Simulation summary

LaTlSeTe (P-6m2, #187) by GGA-PBEsol (remark: without LO-TO splitting) => highest-frequency Γ mode without LO–TO splitting 171 cm-1
K2VFCl4 (P4/mmm, #123) by SevenNet-0 (machine-learned potential) (remark: without LO-TO splitting) => highest-frequency Γ mode without LO–TO splitting 311 cm-1
ordered MgSn0.75Ge0.25P2 (P1, #1) by PET-MAD-S 1.6 (machine-learned potential) (remark: without LO-TO splitting) => highest-frequency Γ mode without LO–TO splitting 363 cm-1
YPt2Ge2 (P4/nmm, #129) by PET-OMat-S (machine-learned potential) (remark: doubtful: it relaxed to a cell whose proportions differ from the given one's by over 8%; without LO-TO splitting) => highest-frequency Γ mode without LO–TO splitting 255 cm-1